Computed values

CuPS4 [P-1]
functional: HSE06+D3(BJ)
remark: doubtful
average electron effective mass: 0.79 m0

monoclinic BaAs2Sb [C2/m, #12]
functional: HISS
average electron effective mass: 0.32 m0

orthorhombic BiLi4K2As [Pmm2, #25]
functional: optB88-vdW
average electron effective mass: 0.14 m0

PbHg2ZnS4 [I-42m]
functional: optB88-vdW
average electron effective mass: 0.29 m0